First-principles data

- W2TaSe4Te2 (P3m1): hybrid DFT (HSE06) calculated band-gap energy 0.00 eV
- RbF (R3m): hybrid DFT (HSE06) calculated band-gap energy 7.40 eV [experiment: RbF (Fm-3m): band gap 10.0 eV (approximate value)]
- Zr6CSn (R-3): DFT (LDA) calculated band-gap energy 0.00 eV
- Ta2Mg2O7 (C2/m): B3LYP calculated band-gap energy 5.72 eV
- La3O4At (P4/mmm): DFT (PBEsol) calculated band-gap energy 2.86 eV
- ZrY2CaO6 (R3): SCAN+rVV10 calculated band-gap energy 5.12 eV
- Sn3Mg2O8 (C2/m): hybrid DFT (HSE06) calculated band-gap energy 4.23 eV
- Ag2SnS2Te (Cmc21), +1.5% uniaxial strain along [100], other dimensions held: hybrid DFT (HSE06) calculated band-gap energy 1.20 eV
- Ga5InB2P8 (R3m), +1.6% strain along [0001], no Poisson relaxation: hybrid DFT (HSE06) calculated band-gap energy 0.82 eV
- Sn6PdCu (R-3), cell parameters taken from CuAuSn6: hybrid DFT (HSE06) calculated band-gap energy 0.00 eV
- AlZnAgSe3 (Cc): hybrid DFT (HSE06) calculated band-gap energy 1.69 eV
- In3Te4 (R-3m), +1.5% uniaxial strain along [0001]: HSE06+D3(BJ) calculated band-gap energy 0.00 eV
- WO3 (P-421m), -2.4% uniaxial strain along [001]: M06-SX (remark: doubtful: the cell's symmetry or starting geometry may have kept it from a lower structure) calculated band-gap energy 3.21 eV [experiment: WO3 (P21/c): band gap 2.7 eV (n-type)]
- SnPb3Se4 (C2/m): DFT (r2SCAN) calculated band-gap energy 0.35 eV
- Co2FeTi2 (Immm), -1% [001] uniaxial strain: PBEsol+DMFT calculated band-gap energy 0.00 eV
- Zr5Ge3 (P6_3/mcm), at p = 3 GPa: mBEEF calculated band-gap energy 0.00 eV [experiment: Zr5Ge3 (P63/mcm) at ambient pressure: band gap 0 eV (metallic, no gap)]
- Nb3P2 (P4/mbm), cell parameters taken from Nb3B2: DFT (PBEsol) calculated band-gap energy 0.00 eV
- C14H8S2 (P21/c), at 4 GPa: optB88-vdW calculated band-gap energy 2.24 eV
- Zr3CdC2 (P6_3/mmc): hybrid DFT (HSE06) calculated band-gap energy 0.00 eV
- MgCd2Cl6 (C2/m), on the lattice of MgZn2Cl6: GW (G0W0@PBE) calculated band-gap energy 5.88 eV
- CrNb3Zr2N6 (P3m1), magnetic moments reversed on every other (10-10) plane: HSE03 calculated band-gap energy 0.00 eV
- Bi2TeO6 (Cmce): r2SCAN+D4 calculated band-gap energy 2.01 eV
- Ni3Te4 (R-3m), cell parameters taken from Ni3Se4: rev-vdW-DF2 calculated band-gap energy 0.00 eV
- Ni4Ga3Ge (R3): hybrid DFT (HSE06) calculated band-gap energy 0.00 eV